Calculated properties

Calculations on Zr2Hf2S4TeSe3 (P1) with DFT-LDA yield a calculated band gap of 0.87 eV.
Calculations on Ir3Co (Pm-3m) with DFT (PBEsol) yield a bulk modulus of 362 GPa.
Calculations on B substituting for Si (site 2 of 4) in SiO2 (P1) (1 in 8) with DFT (PBE) (remark: doubtful: it includes the strain energy of another functional's geometry) yield a substitution energy of 3.37 eV.
Calculations on ThGe2 (Cmmm) with LAK yield a density of states within about 0.4 eV of the Fermi level of 0.358 states/eV per atom.
Calculations on boron incorporated on the carbon sublattice (B_C) (site 5 of 5) in ordered Sn0.4Si0.6C (P3m1) (1 in every 15 substituted) with DFT (PBE) yield a lattice constant a of 3.308 Å, a lattice constant c of 13.67 Å, a mean distance from the doped site to its 4 nearest neighbours of 2.019 Å and a change in volume per atom of 1.225 %.
With DFT (PBEsol), we obtain for tin incorporated on the aluminum sublattice (Sn_Al) (next to 8 Al, 3 Nb and 1 Ta) in ordered Ta0.5Nb0.5Al3 (C2/m) (1 in every 18 substituted) a substitution energy of 0.98 eV.
With DFT (PBE), we obtain for Al4Ti (R-3m) a density of states within about 0.2 eV of the Fermi level of 0.580 states/eV per atom.
Calculations on the (001) surface of Zn2CuAs2O8 (P-1) (18.8 Å thin film) with PBE+D3(BJ) yield a magnetic moment of 0.08 μB per atom.
Calculations on a (110)-oriented slab of indium(III) phosphide (InP) (~8 Å thick, outermost P replaced by As) with BLYP yield an electron affinity of 3.53 eV.
Calculations on the (11-20) surface of AlGa2As2Sb (P3m1) (4.1 Å thin film) with r2SCAN meta-GGA yield a surface energy of 0.52 J/m².
Calculations on AlGa3P4 (P-43m) with DFT (PBEsol) (remark: doubtful: it includes the strain energy of another functional's geometry) yield an energy of mixing from AlP and GaP in the F-43m structure of 2.873 meV/atom.
With DFT (PBEsol), we obtain for Ti2SnZrBa4O12 (Pmm2) a volume of 13.6 Å³ per atom.
With DFT (PBEsol), we obtain for the (11-20) surface of ordered Hg0.5Zn0.5Te (P3m1) (6.8 Å thin film) a calculated smallest direct gap of 1.449 eV.
Calculations on the (111) surface of tellurium (Te) (Pm-3m) (10.9 Å thin film) with DFT-LDA (remark: doubtful) yield a work function of 5.46 eV. Experimentally, Te (phase not stated) has a work function of 4.95 eV (listed as electronic, not thermal, work function).
Calculations on a neutral Th vacancy in ThTe2I2 (C2/m) (30-atom cell) with HSEsol yield a calculated widest gap near the Fermi level of 1.062 eV.
With r²SCAN+rVV10, we obtain for a two-dimensional structure of ordered SnS0.5Se1.5 (Pm) (number of layers: 2) (remark: doubtful) an electron affinity of 5.45 eV.
With DFT (PBEsol), we obtain for the (11-20) surface of ordered MgCl1.5Br0.5 (P-6m2) (10.8 Å thin film) a mean distance to the nearest neighbour of 2.429 Å, a distance between the film's outermost nuclei of 9.918 Å and a shortest distance between two atoms of 2.316 Å.
With DFT (PBE), we obtain for ordered Zr0.5Ti0.5Si2 (P21/m) a density of states within about 0.4 eV of the Fermi level of 0.284 states/eV per atom.
With PW91, we obtain for the (10-11) surface of A7 elemental antimony (10.8 Å thin film) (remark: doubtful) a density of states within about 0.2 eV of the Fermi level of 0.144 states/eV per atom.
Calculations on phosphorus incorporated on the carbon sublattice (P_C) (site 5 of 5) in carborundum (SiC) (P3m1) (1 in every 20 substituted) with DFT (PBE) (remark: doubtful) yield a net spin moment of the cell of 0.210 μB and a largest spin moment on one atom of 0.005 μB.
Calculations on Ta3SbO10 (Pm) with PBEsol+U yield a calculated widest gap near the Fermi level of 1.694 eV and a calculated gap between filled and empty levels of 1.694 eV.
With r2SCAN meta-GGA, we obtain for RuTiBa2O6 (P4/mmm) a formation energy of -2.71 eV per atom.
Calculations on the (110) surface of PdRh (P4/mmm) (9.6 Å thin film) with DFT (PBEsol) yield a mean distance to the nearest neighbour of 2.650 Å, a distance between the film's outermost nuclei of 7.728 Å and a shortest distance between two atoms of 2.614 Å.
With DFT (PBE), we obtain for a (010)-oriented slab of rhodium monosilicide (RhSi) (~9 Å thick, outermost Rh replaced by Co) a work function of 4.66 eV.
Calculations on a two-dimensional structure of BiSb3Te6 (Cm) (thickness 1 layer) with PBE+D3(BJ) yield an electron affinity of 4.21 eV.
With PBE+D3(BJ), we obtain for a two-dimensional structure of MoSnS4 (Cm) (number of layers: 2) a cleavage energy of 0.48 J/m².
Calculations on a (11-20)-oriented slab of calcium disilicide (CaSi2) (slab thickness of about 12 Å) with DFT (PBEsol) yield a lattice constant a of 4.833 Å, a lattice constant b of 6.702 Å, a mean distance to the nearest neighbour of 2.603 Å and a height between the outermost atoms of 10.13 Å.
With DFT (PBE), we obtain for WGeSi (I4mm) an elastic constant C13 of 93.90 GPa, an elastic constant C33 of 418.0 GPa and an elastic constant C44 of 164.7 GPa.
Calculations on Mo substituting for Ti in Hf2TiC3 (P2/m) (1 in 4) with DFT (PBE) (remark: doubtful: it includes the strain energy of another functional's geometry) yield a substitution energy of 1.40 eV.
Calculations on BaCa2NBi (P4/mmm) with DFT (PBEsol) yield a density of 5.459 g/cm³, a mean distance to the nearest neighbour of 2.734 Å, a lattice constant a of 4.960 Å, a lattice constant c of 5.446 Å, a mean distance from Ba to its 2 nearest neighbours of 2.723 Å and a mean distance from Ca to its 2 nearest neighbours of 2.480 Å.
Calculations on oxygen incorporated on the chlorine sublattice (O_Cl) in Sn2SbCl (R-3m) (1 in every 7 substituted) with DFT (PBE) yield a substitution energy of -0.64 eV.
With rev-vdW-DF2, we obtain for silicon incorporated on the aluminum sublattice (Si_Al) in copper aluminium diselenide (CuAlSe2) (Amm2) (1 in every 9 substituted) a substitution energy of 1.41 eV.